DFT results

compound; space group; system; theory; remark; result
BaSr2CaSe4; P2/m; uniaxial strain ∥ [100]: -3%; DFT-HSE06; -; "calculated smallest direct gap 2.824 eV; energy relative to the unstrained structure 5.388 meV/atom; σ_uniaxial (tensile > 0) -1.812 GPa"
BaLaZn2Si2; P-3m1; biaxially strained by -2% in the (0001) plane; DFT-r2SCAN; -; "unit-cell parameter a 4.186 Å; cell parameter along the c axis 9.455 Å; calculated density 5.361 g/cm^3; average distance from each atom to its closest neighbor 2.738 Å; minimum first-shell distance around La 3.238 Å; longest La bond length in the first coordination shell 3.242 Å"
MgCdS2; P3m1; -3% uniaxial strain along [1-100]; DFT-PBEsol; without LO-TO splitting; top zone-centre optical mode 334 cm-1
PtCd3; P4/mmm; -; PET-OMAD-S (machine-learned potential); -; volume 18.6 Å^3/atom
CoCuPt8; Cmmm; -; DFT (LDA); -; net magnetization 0.28 μ_B/atom
BaAg2Sn2; I4/mmm; -; HISS; -; calculated electronic band gap 0.00 eV
strontium nickelate (SrNiO3); P6_3mc; -; TPSS; -; volume 12.2 Å^3/atom
HgZn4Se2Te3; R3m; -; SevenNet-0 (machine-learned potential); -; softest optical mode frequency at q = 0 (negative if unstable) 21.39 cm-1
Au2PdIn; I-4m2; -; DFT-PBEsol; -; "softest optical mode frequency at q = 0 (negative if unstable) 82.68 cm-1; ρ_ab (phonon-limited, 300 K) 11.12 uOhm cm; c-axis electron-phonon resistivity at 300 K 7.260 uOhm cm; λ 0.375; electron mean free path λ (300 K) 11.22 nm"
YLuSi2O7; C2; -; DFT-PBEsol; -; "mean high-frequency relative permittivity 3.309; mean long-wavelength refractive index 1.819"
Ag2VPO6; C2/m; biaxially strained by +1% in the (010) plane; DFT-PBEsol; without LO-TO splitting; top zone-centre optical mode 1028 cm-1
ZrNi2Si2; I4/mmm; uniaxial strain ∥ [001]: +0.75%; DFT-PBEsol; -; "N(E) within ~0.2 eV of E_F 0.612 states/eV per atom; Drude ħω_p (rms average over x, y and z) 5.166 eV; Drude ħω_p (ab-plane component) 4.517 eV; intraband plasma frequency ω_p (E ∥ c) 6.266 eV; product of resistivity and electron mean free path, averaged over directions 9.697 10⁻¹⁶ Ω m²; basal-plane ρλ 11.65 10⁻¹⁶ Ω m²"
Ti3Al2; R-3m; -; EAM (force field); without LO-TO splitting; top zone-centre optical mode 257 cm-1
A15 Mo3Sn; Pm-3n; -; HISS; -; volume 16.1 Å^3/atom
C2GeSi7; R3m; -; DFT-HSE06; doubtful: it includes the strain energy of another functional's geometry; formation energy from the elements 0.34 eV/atom
HZO (HfZrO4); Pc; biaxially strained by +1% in the (001) plane; DFT-r2SCAN; -; "longest Zr bond length in the first coordination shell 2.276 Å; strain perpendicular to the (001) plane -0.670 %"